Computed values

A surface Rh atom (bonded to 9 Rh, and to C of the adsorbate; 0.1 Å above the adsorbate-free surface's top heavy atom; one of 5 alike) beside the adsorbed product of the step W(CO)5* → W(CO)4* + CO* (earlier: W(CO)6 dissociates at its bond to CO) on pristine Rh(111) (θ = 1.01 nm⁻²) was studied in r2SCAN ΔSCF on r2SCAN+rVV10 geometries (remark: its lab check passed, but had no case like this; the product may have lower forms), where its Rh 3d5/2 core-level binding energy relative to E_F (calibrated against one experimental peak) equals 306.91 eV, its Rh 3d5/2 core-level shift with respect to the substrate line equals -0.31 eV, its Rh 3d5/2 CLS in the initial-state approximation, relative to the substrate peak equals -0.44 eV and its final-state contribution to the Rh 3d5/2 core-level shift relative to the substrate peak equals 0.13 eV.

One N2 molecule in amorphous phase of Si₃N₄ was studied in PBE0-D3(BJ) on r2SCAN+rVV10 geometries (remark: not checked against measurements; a learned potential made the glass; for the intact gas, which may also react with the glass), where its median lowest-site insertion energy E_ins (5 cells, free-gas reference, negative = bound) equals 1.11 eV.

substitutional Pt at a site 1.5 Å below the W(100) surface was studied in BEEF-vdW on rescaled rev-vdW-DF2 geometries (remark: the same calculation in rev-vdW-DF2 missed its lab check on pure metals), where its Pt-for-W substitution energy vs. solid platinum and tungsten equals 0.47 eV and its segregation energy relative to the equivalent site 4.6 Å below the surface (negative if this site is favored) equals -0.38 eV.

A free-standing (100) slab, 0.23 nm thick, of cubic ZrN in Fm3̄m, No. 225 (1 monolayer, 300 K, transport along [001]) was studied in PBEsol + non-self-consistent spin-orbit coupling on rescaled r2SCAN geometries (remark: not checked against measurements; a slightly lower magnetic state may exist), where its ballistic conductance per width G/W at -0.2 eV relative to the Fermi level equals 3.42 G₀/nm, its ballistic conductance per width G/W at -0.1 eV relative to the Fermi level equals 4.04 G₀/nm, its ballistic conductance per width G/W at +0.1 eV relative to the Fermi level equals 4.96 G₀/nm and its ballistic conductance per width G/W at +0.2 eV relative to the Fermi level equals 5.36 G₀/nm.

Within RPBE//rev-vdW-DF2, the reaction Mo((CH3)3CN)2(N(CH3)2)N* + H* → Mo((CH3)3CN)2N* + HN(CH3)2* on Mo/N-terminated β-Mo2N(001) (remark: this method puts whole depositions too far uphill; the program warned about an electronic state) is found to have a reaction energy E_rxn, non-interacting separate adsorbates of -0.05 eV.

An O atom (neighbours Ga at 1.89 Å (which has 5 O), In at 2.16 Å (6 O), In at 2.26 Å (6 O), In at 2.33 Å (6 O)) in In-Ga-Zn oxide (amorphous, 10:1:1 metal atomic ratio) (defect-free quenched configuration #3, spectral broadening 1 eV, measured ZnO peak used as the energy calibration standard) was studied in r2SCAN with half a core hole (remark: not checked against measurements; a learned potential made the glass), where its O K-edge XANES peak height (absolute cross section, peak 1 of 4) equals 0.92 Mb, its X-ray absorption cross-section σ at the 2nd of 4 O K-edge peaks equals 1.01 Mb, its O K-edge absorption cross section at the 3rd of 4 peaks equals 0.74 Mb and its photoabsorption cross-section σ at O K-edge peak 4 of 4 equals 0.48 Mb.

Within B3LYP-D4/C-PCM, the intermediate in the aqueous cleavage of the Ge-N bond of Ge(OH)3-NHGeH3 (a cluster model of germanium oxynitride) by H3PO4 (3 further explicit waters, etchant at 1 mol/L, associative path; at this point: adduct) is found to have a Ge–N distance to the leaving group of 2.020 Å.

Within ωB97M-V//ωB97X-D3(BJ), H⁻ formation from gaseous CH₂ClI by electron-induced ion-pair dissociation, leaving CHClI⁺ (remark: not checked against measurements) is found to have a thermodynamic energy threshold E_thr at 0 K of 11.30 eV.

An O atom (bonded to 3 In and 1 Zn; 3.67 Å from the defect) at an O vacancy (charge +2; the missing O was bonded to 4 In and 1 Zn; nearest metals Zn at 2.2 Å, In at 2.5 Å, In at 2.6 Å, In at 2.7 Å and In at 2.8 Å) in non-crystalline In-Zn oxide of metal composition In:Zn = 5:1 was studied in LAK on r2SCAN geometries (remark: such values missed their lab check; a learned potential made the glass), where its ¹⁷O quadrupole coupling constant (C_Q) equals -2.91 MHz.

Within ωB97M-V//ωB97X-D3(BJ), H-atom loss on electron ionization of gaseous (CF₃)₂CHOH (products: (CF₃)₂COH⁺ + H + 2 e⁻) (parent molecule: hexafluoroisopropanol) is found to have a thermodynamic energy threshold E_thr at 0 K of 12.72 eV.

An Al substitutional on Si paired with a F substitutional on O (Al(Si)–F(O)) in alpha-quartz SiO₂ in P3₂21, No. 154 (charge state +1, total spin 1/2, approximate point group C1) was studied in HSE06 (remark: HSE06, which gave the structure, may spread the hole too far), where its integrated spin density summed over all Al sites equals -0.01 electrons, its integrated spin density summed over all F sites equals 0.00 electrons, its integrated spin density summed over all O sites equals 1.03 electrons and its integrated spin density summed over all Si sites equals -0.02 electrons.

SiBr₂I₂(a) → SiBrI₂(a) + Br(a) on the Si-terminated (111) face of TiSi₂, Strukturbericht C54 was studied in rev-vdW-DF2 (remark: not checked against measurements), where its reaction energy E_rxn, non-interacting separate adsorbates equals -1.11 eV.

Within vdW-DF2, AlH3(NMe3) adsorbed on bare NiSi(010), in the setting Pnma, whose b is the shortest axis (coverage 0.89 per nm², reacted: split into AlC3H11N (on Ni and Si) and H (on Si), 1 Al-H bond opened) (remark: not checked against measurements; the thin slab distorts; the surface is metastable, as it has a lower form; other products may be lower) is found to have an adsorption energy of the reacted state relative to the gas-phase molecule (negative if exothermic) of -1.67 eV.

Within transition-state theory with Eckart tunneling on PW6B95-D3(BJ)//ωB97X-D3(BJ), the gas-phase ligand exchange RuCl4 + BH3 → RuHCl3 + BH2Cl (remark: not checked against measurements; in ωB97M-V at 300 °C it's limited by collisions, so only an upper bound; a ground state's spin is unsure; overstated, as the saddle lies below the reactants) is found to have a log10(k_∞/cm³ molecule⁻¹ s⁻¹) at 100 °C of -9.2, a log10(k_∞/cm³ molecule⁻¹ s⁻¹) at 200 °C of -9.2, a log10(k_∞/cm³ molecule⁻¹ s⁻¹) at 300 °C of -9.1 and a log10(k_∞/cm³ molecule⁻¹ s⁻¹) at 400 °C of -9.1.

Within r2SCAN+rVV10, the reaction Hf-O + H2O → Hf-OH + H-O of one molecule with one Hf-O bond in amorphous HfSiO4 (at one 2.01 Å bond picked for a low transition state, with the attacked Hf bonded to 6 O, and the leaving O to 1 Si and 1 Hf at an angle of 103° to the bond) (remark: barely checked against measurements; a learned potential made the glass; other bonds change too; probably about 0.2 eV too low, to judge by coupled cluster on molecules; the search is unsure in glasses with a metal; the attacked bond doesn't fully break) is found to have an energy of the transition state with respect to the separated reactants (free molecule and glass) of -0.79 eV.

An ordered alloy with B on 1 of 8 Ga sites in GaAs in F-43m (neutral Ga7BAs8 cell of symmetry F-43m, in shear on (111) along [11-2], other stresses relaxed) was studied in r2SCAN, where its shear stress based on instantaneous area at a shear strain γ of 1.4% equals 0.59 GPa, its shear stress based on instantaneous area at a shear strain γ of 3.5% equals 1.43 GPa, its shear stress based on instantaneous area at a shear strain γ of 7% equals 2.68 GPa, its shear stress based on instantaneous area at a shear strain γ of 10.5% equals 3.75 GPa, its shear stress based on instantaneous area at a shear strain γ of 14% equals 4.64 GPa and its shear stress based on instantaneous area at a shear strain γ of 17.5% equals 5.35 GPa.